formula, system, method, remark, result
amorphous In-Ga-Zn-O (In:Ga:Zn = 1:1:2), "In atom (neighbours O at 2.10, 2.17, 2.21, 2.21, 2.25 and 2.28 Å; nearest metal Zn at 3.01 Å), defect-free, quenched sample 6", r2SCAN, not checked against measurements; a learned potential made the glass, initial-state In 1s binding-energy shift (relative to its element's mean in the defect-free film) 0.00 eV
amorphous In-Ga-Zn-O (In:Ga:Zn = 10:1:1), "In atom (bonded to 6 O; 3.69 Å from the defect) at interstitial H (charge -1; as a hydroxyl; nearest metals In at 2.6 Å, Ga at 2.7 Å, In at 2.7 Å, In at 3.1 Å and Zn at 3.2 Å)", r2SCAN, "not checked against measurements; a learned potential made the glass; metals trap two of the electrons, and in HSE06 such forms are almost never as stable as charge +1; includes a lasting rearrangement of the glass; without the cell's charged background, about 0.2 eV higher per unit of positive charge; with the core hole its sign may differ", initial-state In 1s binding-energy shift (relative to its element's mean in the defect-free film) 0.08 eV; initial-state In 1s binding-energy shift (relative to the same atom without the defect) 0.11 eV
amorphous-phase In2O3, "In atom (neighbours O at 2.04, 2.10, 2.13 and 2.25 Å; nearest metal In at 3.13 Å; 3.85 Å from the defect) at an O vacancy (charge +2; the missing O was bonded to 4 In; nearest metals In at 2.1 Å, In at 2.2 Å, In at 2.3 Å, In at 2.7 Å and In at 3.5 Å)", r2SCAN, "not checked against measurements; a learned potential made the glass; the structure isn't a minimum in HSE06; includes a lasting rearrangement of the glass; without the cell's charged background, about 0.2 eV higher per unit of positive charge; with the core hole its sign may differ", initial-state In 1s binding-energy shift (relative to its element's mean in the defect-free film) 0.71 eV; initial-state In 1s binding-energy shift (relative to the same atom without the defect) 0.57 eV
amorphous In-Zn-O with In:Zn = 1:5, "In atom (bonded to 5 O; 3.38 Å from the defect) at interstitial H (charge -1; as H on metal; nearest metals Zn at 1.6 Å, Zn at 1.7 Å, Zn at 2.4 Å, Zn at 2.6 Å and Zn at 3.1 Å)", r2SCAN, "not checked against measurements; a learned potential made the glass; usually not the lowest form at this charge; without the cell's charged background, about 0.2 eV higher per unit of positive charge; with the core hole its sign may differ", initial-state In 1s binding-energy shift (relative to its element's mean in the defect-free film) -0.04 eV; initial-state In 1s binding-energy shift (relative to the same atom without the defect) -0.17 eV
amorphous In-Zn oxide (In:Zn = 5:1), "In atom (bonded to 6 O; 3.54 Å from the defect) at interstitial H (charge +1; as a hydroxyl; nearest metals In at 2.6 Å, In at 2.7 Å, In at 2.9 Å, In at 3.0 Å and In at 3.2 Å)", r2SCAN, "not checked against measurements; a learned potential made the glass; without the cell's charged background, about 0.2 eV higher per unit of positive charge; with the core hole its sign may differ", initial-state In 1s binding-energy shift (relative to its element's mean in the defect-free film) 0.10 eV; initial-state In 1s binding-energy shift (relative to the same atom without the defect) 0.05 eV
amorphous In-Ga-Zn-O (In:Ga:Zn = 5:1:3), "In atom (bonded to 5 O; 2.75 Å from the defect) at interstitial H (charge -1; as a hydroxyl; nearest metals Zn at 2.4 Å, Ga at 2.5 Å, In at 2.6 Å, In at 2.7 Å and In at 2.8 Å)", r2SCAN, "not checked against measurements; a learned potential made the glass; metals trap two of the electrons, and in HSE06 such forms are almost never as stable as charge +1; without the cell's charged background, about 0.2 eV higher per unit of positive charge; with the core hole its sign may differ", initial-state In 1s binding-energy shift (relative to its element's mean in the defect-free film) 0.53 eV; initial-state In 1s binding-energy shift (relative to the same atom without the defect) 0.61 eV
underdense amorphous InGaZnO4 of density 5.24 g/cm³, "In atom (neighbours O at 2.01, 2.02, 2.11 and 2.12 Å; nearest metal Ga at 3.24 Å; 2.64 Å from the defect) at interstitial H (charge +1; as a hydroxyl; nearest metals Zn at 2.4 Å, In at 2.6 Å, In at 2.9 Å, In at 3.1 Å and Ga at 3.2 Å)", r2SCAN, "not checked against measurements; a learned potential made the glass; without the cell's charged background, about 0.2 eV higher per unit of positive charge; with the core hole its sign may differ", initial-state In 1s binding-energy shift (relative to its element's mean in the defect-free film) 0.64 eV; initial-state In 1s binding-energy shift (relative to the same atom without the defect) 0.62 eV
amorphous In-Ga-Zn oxide (In:Ga:Zn = 2:1:2), "In atom (bonded to 5 O; 2.50 Å from the defect) at an O vacancy holding one H (charge +1; as H on metal; the missing O was bonded to 3 In and 1 Ga; nearest metals Ga at 1.8 Å, In at 2.4 Å, In at 2.5 Å, In at 2.5 Å and Ga at 3.6 Å)", r2SCAN, "not checked against measurements; a learned potential made the glass; without the cell's charged background, about 0.2 eV higher per unit of positive charge; with the core hole its sign may differ", initial-state In 1s binding-energy shift (relative to its element's mean in the defect-free film) 0.36 eV; initial-state In 1s binding-energy shift (relative to the same atom without the defect) 0.09 eV
amorphous In-Zn-O with In:Zn = 1:1, "In atom (bonded to 5 O; 2.82 Å from the defect) at interstitial H (charge -1; as a hydroxyl; nearest metals Zn at 2.3 Å, In at 2.5 Å, In at 2.6 Å, In at 2.8 Å and In at 2.8 Å)", r2SCAN, "not checked against measurements; a learned potential made the glass; metals trap two of the electrons, and in HSE06 such forms are almost never as stable as charge +1; includes a lasting rearrangement of the glass; without the cell's charged background, about 0.2 eV higher per unit of positive charge; with the core hole its sign may differ", initial-state In 1s binding-energy shift (relative to its element's mean in the defect-free film) 0.33 eV; initial-state In 1s binding-energy shift (relative to the same atom without the defect) -0.33 eV
amorphous In-Ga-Zn oxide (In:Ga:Zn = 2:1:1), "In atom (bonded to 6 O; 2.66 Å from the defect) at interstitial H (charge +1; as a hydroxyl; nearest metals Ga at 2.5 Å, In at 2.7 Å, In at 3.0 Å, In at 3.3 Å and Zn at 3.5 Å)", r2SCAN, "not checked against measurements; a learned potential made the glass; without the cell's charged background, about 0.2 eV higher per unit of positive charge; with the core hole its sign may differ", initial-state In 1s binding-energy shift (relative to its element's mean in the defect-free film) 0.01 eV; initial-state In 1s binding-energy shift (relative to the same atom without the defect) 0.22 eV
amorphous In-Zn oxide (In:Zn = 2:1), "In atom (with a share of the trapped electrons; neighbours O at 2.16, 2.17 and 2.20 Å; nearest metal In at 3.33 Å; 1.71 Å from the defect) at an O vacancy (charge 0; the missing O was bonded to 3 In; nearest metals In at 1.7 Å, In at 1.8 Å, In at 2.8 Å, In at 3.3 Å and In at 3.7 Å)", r2SCAN, not checked against measurements; a learned potential made the glass; with the core hole its sign may differ, initial-state In 1s binding-energy shift (relative to its element's mean in the defect-free film) 0.53 eV; initial-state In 1s binding-energy shift (relative to the same atom without the defect) 0.28 eV
amorphous In-Ga-Zn-O (In:Ga:Zn = 3:1:1), "In atom (with a share of the trapped electrons; neighbours O at 2.14, 2.17, 2.20 and 2.34 Å; nearest metal Ga at 2.73 Å; 1.45 Å from the defect) at an O vacancy (charge 0; the missing O was bonded to 2 In, 1 Ga and 1 Zn; nearest metals In at 1.4 Å, Ga at 1.7 Å, Zn at 2.5 Å, In at 2.5 Å and In at 3.7 Å)", r2SCAN, not checked against measurements; a learned potential made the glass; with the core hole its sign may differ, initial-state In 1s binding-energy shift (relative to its element's mean in the defect-free film) 0.28 eV; initial-state In 1s binding-energy shift (relative to the same atom without the defect) 0.63 eV
amorphous In-Ga-Zn-O (In:Ga:Zn = 4:2:3), "In atom (neighbours O at 2.02, 2.13, 2.17, 2.26 and 2.31 Å; H at 1.92 Å; nearest metal Ga at 3.10 Å; 1.92 Å from the defect) at an O vacancy holding one H (charge +1; as H on metal; the missing O was bonded to 3 In and 1 Zn; nearest metals In at 2.1 Å, In at 2.3 Å, Zn at 2.3 Å, In at 2.4 Å and Zn at 3.2 Å)", r2SCAN, "not checked against measurements; a learned potential made the glass; without the cell's charged background, about 0.2 eV higher per unit of positive charge; with the core hole its sign may differ", initial-state In 1s binding-energy shift (relative to its element's mean in the defect-free film) 0.06 eV; initial-state In 1s binding-energy shift (relative to the same atom without the defect) 0.37 eV
amorphous In-Ga-Zn-O (In:Ga:Zn = 3:1:2), "In atom (bonded to 5 O; 2.37 Å from the defect) at interstitial H (charge +1; as a hydroxyl; nearest metals In at 2.4 Å, In at 2.6 Å, In at 2.8 Å, In at 2.9 Å and In at 3.4 Å)", r2SCAN, "not checked against measurements; a learned potential made the glass; without the cell's charged background, about 0.2 eV higher per unit of positive charge; with the core hole its sign may differ", initial-state In 1s binding-energy shift (relative to its element's mean in the defect-free film) -0.06 eV; initial-state In 1s binding-energy shift (relative to the same atom without the defect) 0.09 eV
amorphous In-Ga-Zn-O (In:Ga:Zn = 1:2:1), "In atom (bonded to 5 O and 1 H; to 6 O without the defect; 2.17 Å from the defect) at interstitial H (charge -1; as H on metal; nearest metals Zn at 1.6 Å, In at 2.2 Å, Ga at 2.2 Å, Ga at 3.3 Å and Zn at 3.6 Å)", r2SCAN, "not checked against measurements; a learned potential made the glass; usually not the lowest form at this charge; includes a lasting rearrangement of the glass; without the cell's charged background, about 0.2 eV higher per unit of positive charge; with the core hole its sign may differ", initial-state In 1s binding-energy shift (relative to its element's mean in the defect-free film) 0.01 eV; initial-state In 1s binding-energy shift (relative to the same atom without the defect) 0.16 eV
amorphous In-Ga-O with In:Ga = 3:1, "In atom (bonded to 5 O; to 6 O without the defect; 2.40 Å from the defect) at an O vacancy (charge 0; the missing O was bonded to 3 In and 1 Ga; nearest metals Ga at 1.6 Å, In at 1.9 Å, In at 2.4 Å, In at 2.5 Å and In at 3.7 Å)", r2SCAN, not checked against measurements; a learned potential made the glass; with the core hole its sign may differ, initial-state In 1s binding-energy shift (relative to its element's mean in the defect-free film) 0.56 eV; initial-state In 1s binding-energy shift (relative to the same atom without the defect) 0.28 eV
amorphous In-Ga-Zn-O (In:Ga:Zn = 1:3:2), "In atom (bonded to 6 O; 3.53 Å from the defect) at an O vacancy holding one H (charge -1; as H on metal; the missing O was bonded to 1 In and 2 Ga; nearest metals Ga at 1.5 Å, Ga at 1.7 Å, In at 2.7 Å, Zn at 3.1 Å and In at 3.5 Å)", r2SCAN, "not checked against measurements; a learned potential made the glass; metals trap two of the electrons, and in HSE06 such forms are almost never as stable as charge +1; without the cell's charged background, about 0.2 eV higher per unit of positive charge; with the core hole its sign may differ", initial-state In 1s binding-energy shift (relative to its element's mean in the defect-free film) -0.24 eV; initial-state In 1s binding-energy shift (relative to the same atom without the defect) -0.18 eV
amorphous In-Ga-Zn oxide (In:Ga:Zn = 5:1:6), "In atom (bonded to 6 O; 3.20 Å from the defect) at interstitial H (charge +1; as a hydroxyl; nearest metals Zn at 2.3 Å, Zn at 2.5 Å, In at 2.5 Å, In at 2.7 Å and In at 2.9 Å)", r2SCAN, "not checked against measurements; a learned potential made the glass; without the cell's charged background, about 0.2 eV higher per unit of positive charge; with the core hole its sign may differ", initial-state In 1s binding-energy shift (relative to its element's mean in the defect-free film) -0.25 eV; initial-state In 1s binding-energy shift (relative to the same atom without the defect) 0.08 eV
amorphous In-Ga-Zn-O (In:Ga:Zn = 1:3:6), "In atom (bonded to 5 O; to 6 O without the defect; 3.67 Å from the defect) at an O vacancy holding two H (charge 0; as two H on metals; the missing O was bonded to 1 In, 1 Ga and 2 Zn; nearest metals Ga at 1.8 Å, Zn at 1.8 Å, Zn at 2.5 Å, In at 2.9 Å and Zn at 3.5 Å)", r2SCAN, not checked against measurements; a learned potential made the glass; includes a lasting rearrangement of the glass; with the core hole its sign may differ, initial-state In 1s binding-energy shift (relative to its element's mean in the defect-free film) 0.27 eV; initial-state In 1s binding-energy shift (relative to the same atom without the defect) 0.28 eV
amorphous In-Ga-O with In:Ga = 2:1, "In atom (bonded to 4 O; 2.48 Å from the defect) at an O vacancy holding two H (charge +2; as one H on metal and a hydroxyl; the missing O was bonded to 3 In and 1 Ga; nearest metals In at 2.1 Å, Ga at 2.1 Å, In at 2.4 Å, In at 2.6 Å and In at 3.3 Å)", r2SCAN, "not checked against measurements; a learned potential made the glass; without the cell's charged background, about 0.2 eV higher per unit of positive charge; with the core hole its sign may differ", initial-state In 1s binding-energy shift (relative to its element's mean in the defect-free film) 0.39 eV; initial-state In 1s binding-energy shift (relative to the same atom without the defect) 0.30 eV
amorphous In-Ga oxide (In:Ga = 1:2), "In atom (bonded to 6 O; 3.97 Å from the defect) at an O vacancy holding one H (charge +1; as H on metal; the missing O was bonded to 1 In and 3 Ga; nearest metals Ga at 2.1 Å, Ga at 2.1 Å, In at 2.2 Å, Ga at 2.4 Å and Ga at 3.2 Å)", r2SCAN, "not checked against measurements; a learned potential made the glass; without the cell's charged background, about 0.2 eV higher per unit of positive charge; with the core hole its sign may differ", initial-state In 1s binding-energy shift (relative to its element's mean in the defect-free film) 0.30 eV; initial-state In 1s binding-energy shift (relative to the same atom without the defect) 0.25 eV
amorphous In-Ga-O with In:Ga = 1:1, "In atom (bonded to 6 O; 3.18 Å from the defect) at interstitial H (charge -1; as a hydroxyl; nearest metals Ga at 2.5 Å, In at 2.6 Å, In at 2.8 Å, In at 2.9 Å and In at 3.0 Å)", r2SCAN, "not checked against measurements; a learned potential made the glass; metals trap two of the electrons, and in HSE06 such forms are almost never as stable as charge +1; includes a lasting rearrangement of the glass; without the cell's charged background, about 0.2 eV higher per unit of positive charge; with the core hole its sign may differ", initial-state In 1s binding-energy shift (relative to its element's mean in the defect-free film) -0.52 eV; initial-state In 1s binding-energy shift (relative to the same atom without the defect) -0.21 eV
amorphous In-Ga-Zn oxide (In:Ga:Zn = 4:1:1), "In atom (bonded to 6 O; to 5 O without the defect; 3.92 Å from the defect) at an O vacancy (charge +2; the missing O was bonded to 2 In and 1 Ga; nearest metals In at 2.1 Å, In at 2.2 Å, Ga at 2.2 Å, In at 3.2 Å and In at 3.9 Å)", r2SCAN, "not checked against measurements; a learned potential made the glass; without the cell's charged background, about 0.2 eV higher per unit of positive charge; with the core hole its sign may differ", initial-state In 1s binding-energy shift (relative to its element's mean in the defect-free film) 0.45 eV; initial-state In 1s binding-energy shift (relative to the same atom without the defect) 0.33 eV
amorphous In-Zn-O with In:Zn = 1:2, "In atom (bonded to 6 O; 3.99 Å from the defect) at an O vacancy holding two H (charge +2; as one H on metal and a hydroxyl; the missing O was bonded to 2 In and 2 Zn; nearest metals Zn at 2.0 Å, In at 2.1 Å, In at 2.6 Å, Zn at 3.0 Å and Zn at 3.0 Å)", r2SCAN, "not checked against measurements; a learned potential made the glass; without the cell's charged background, about 0.2 eV higher per unit of positive charge; with the core hole its sign may differ", initial-state In 1s binding-energy shift (relative to its element's mean in the defect-free film) -0.07 eV; initial-state In 1s binding-energy shift (relative to the same atom without the defect) 0.05 eV
amorphous In-Ga-Zn-O (In:Ga:Zn = 1:1:4), "In atom (bonded to 6 O; 3.50 Å from the defect) at interstitial H (charge -1; as H on metal; nearest metals Zn at 1.7 Å, In at 1.8 Å, Zn at 2.6 Å, Ga at 3.2 Å and Zn at 3.2 Å)", r2SCAN, "not checked against measurements; a learned potential made the glass; usually not the lowest form at this charge; without the cell's charged background, about 0.2 eV higher per unit of positive charge; with the core hole its sign may differ", initial-state In 1s binding-energy shift (relative to its element's mean in the defect-free film) -0.22 eV; initial-state In 1s binding-energy shift (relative to the same atom without the defect) -0.03 eV